Simulation summary

1. ordered In₀.₅Al₀.₅Sb (R3m, No. 160): PBE formation energy -0.13 eV atom⁻¹
2. GaAlS3 (Cc): LDA (remark: doubtful: it includes the strain energy of another functional's geometry) formation energy -0.93 eV atom⁻¹